Task: estimate the r²SCAN result for tetragonal Ba2YCu3O6 in P4/mmm.
Answer: elastic constant (C11) 236 GPa, elastic constant (C12) 111 GPa, elastic constant (C13) 53.5 GPa, elastic constant (C33) 121 GPa, elastic constant (C44) 27.3 GPa and elastic constant (C66) 87.1 GPa

Task: estimate the r²SCAN result for SrLaPd$_2$Ge$_4$ in Amm2.
Answer: elastic constant (C44) 39.2 GPa, elastic constant (C55) 46.6 GPa and elastic constant (C66) 34.1 GPa

Task: estimate the r²SCAN result for Cr2PdPt5 in Pbam.
Answer: states at Fermi level with spin-orbit coupling 1.20 per eV per atom

Q: What does r²SCAN give for Sn$_2$(SO$_4$)$_3$ in P$\bar{1}$?
A: The hole density of states mass is 4.4 m_e, the effective density of valence states at 300 K is 2.3e+20 per cm³ and the distance to the next valence band is 0.22 eV.

Q: What does r2SCAN+U give for RbPu$_2$F$_7$ in Cmmm?
A: The sizes of spin moments (with spin-orbit coupling, Pu) is 4.23 μB.

Q: What does r2SCAN+rVV10 give for C$_{24}$H$_{35}$I$_2$NO$_5$ in P1?
A: The distance to the next valence band is 0.02 eV.

Task: estimate the r²SCAN result for FeRhSi in P4/nmm.
Answer: wavelength (dip in reflectance) 580 nm and reflectance (dip in reflectance) 52 %

Task: estimate the r²SCAN result for Sc$_2$CoIr$_3$Si$_4$ in P$\bar{4}$m2.
Answer: width of hyperbolic range 0.00 eV and mean interband ε2 from 800 to 2500 nm 40

Q: What does r²SCAN give for VRh4Pt4 in I4/mmm?
A: The volume is 14 Å³/atom.

Q: What does HSE give for Sc$_3$ZrN$_3$ in I$\bar{4}$3m?
A: The calculated band gap is 0.0 eV.

Task: estimate the r²SCAN result for ordered CuSe$_{0.75}$S$_{0.25}$ in Pmn2$_1$.
Answer: nearest neighbours (Cu–S) 2.22 Å and nearest neighbours (Cu–Se) 2.35 Å

Q: What does r²SCAN give for ZrNbCo in Fmmm?
A: The energy of formation is -0.1 eV/atom.

Task: estimate the r²SCAN result for BaCu$_6$Al$_{12}$ in R$\bar{3}$m.
Answer: electrons per atom (filled shells, Ba 5p) 6.0, band centre from the Fermi level (filled shells, Ba 5p) -14.16 eV, electrons per atom (filled shells, Cu 3d) 9.7, band centre from the Fermi level (filled shells, Cu 3d) -4.33 eV, electrons per atom (filled shells, Al 3p) 2.4 and band centre from the Fermi level (filled shells, Al 3p) -4.04 eV

Task: estimate the r2SCAN shifted to the HSE06 gap result for K3CdF7 in Cm.
Answer: refractive index at 589 nm (at 10° from a) 1.39, refractive index at 589 nm (along b) 1.39 and refractive index at 589 nm (at 50° from c) 1.65

Q: What does r²SCAN give for YSc$_3$Ir$_4$ in P4/mmm?
A: The elastic constant (C11) is 248 GPa, the elastic constant (C12) is 103 GPa, the elastic constant (C13) is 151 GPa, the elastic constant (C33) is 205 GPa, the elastic constant (C44) is 77.0 GPa and the elastic constant (C66) is 74.1 GPa.

Task: estimate the r2SCAN+U result for InCrO$_3$ in R$\bar{3}$.
Answer: hole mass (in the ab plane) 2.1 m_e and hole mass (along c) 3.1 m_e

Q: What does r2SCAN+U+rVV10 give for Mg$_3$NiCl$_8$ in R$\bar{3}$m?
A: The calculated least direct gap is 3.44 eV.

Q: What does HSE give for C$_{16}$H$_{17}$NO in P2$_1$?
A: The calculated band gap is 5.0 eV.

Task: estimate the r2SCAN+U result for Y$_2$MnSnO$_6$ in R3.
Answer: bulk over shear modulus 2.37, longitudinal sound speed 6.18 km/s, transverse sound speed 3.21 km/s, mean sound speed 3.59 km/s, Debye temperature 454 K and minimum lattice thermal conductivity 1.3 W/(m K)

Task: estimate the r2SCAN+rVV10 result for KBa$_3$NpS$_6$ in R$\bar{3}$c.
Answer: band centre from the valence band top (filled shells, Np 5f) -1.05 eV, electrons per atom (filled shells, S 3p) 5.0 and band centre from the valence band top (filled shells, S 3p) -1.79 eV

Q: What does r²SCAN give for Ti$_5$Ru$_4$In in P4/mmm?
A: The mean Bader basin volume (Ti) is 9.9 Å³, the mean Bader basin volume (Ru) is 20.1 Å³ and the mean Bader basin volume (In) is 23.5 Å³.

Q: What does r²SCAN give for CrB$_4$ (chromium tetraboride) in Pnnm (remark: metallic, and in good metals electrons carry most of the heat)?
A: The electronic thermal conductivity by Wiedemann Franz at 300 K is 47 W/(m K), the bulk over shear modulus is 1.01, the longitudinal sound speed is 12.3 km/s, the transverse sound speed is 8.04 km/s, the mean sound speed is 8.81 km/s, the Debye temperature is 1353 K and the minimum lattice thermal conductivity is 4.2 W/(m K).

Q: What does r2SCAN+rVV10 shifted to the HSE06 gap give for TlCuNpSe$_3$ in Cmcm?
A: The refractive index at 589 nm (along a) is 3.50, the refractive index at 589 nm (along b) is 3.03 and the refractive index at 589 nm (along c) is 3.81.

Q: What does r2SCAN+rVV10 give for the 237Np Mössbauer parameters of K$_2$Li$_2$NpSe$_4$ in C2/m?
A: The isomer shift against NpAl2 (Np) is 0.00 mm/s.

Q: What does r2SCAN+U give for Ba$_2$Cr$_2$Ti$_4$O$_{13}$ in C2/m?
A: The energy of formation is -3.1 eV/atom.

Q: What does r²SCAN give for Y2Ir2O7 in Fd-3m?
A: The states at the Fermi level is 0.25 per eV per atom.

Task: estimate the r2SCAN+U result for TiTa$_2$O$_6$ in P4$_2$/mnm.
Answer: mean spins with what they induce (Ti) 2 μB

Task: estimate the r2SCAN+U result for BaGdCuFeO5 in P4mm.
Answer: hole mass (in the ab plane) 0.40 m_e

Q: What does HSE give for Sr$_2$HgSbAs in Cmc2$_1$?
A: The calculated band gap is 0.5 eV.

Task: estimate the r²SCAN result for RhPt in Pmmn.
Answer: volume 15 Å³/atom

Task: estimate the r²SCAN result for Na$_2$PdO$_3$ in C2/m.
Answer: mean Bader basin volume (Na) 7.5 Å³, mean Bader basin volume (Pd) 11.4 Å³ and mean Bader basin volume (O) 13.2 Å³

Task: estimate the r2SCAN+SOC result for Cd3BeSe4 in P-43m.
Answer: valence split off energy 0.36 eV, valence spin splitting 0.00 meV and conduction spin splitting 0.00 meV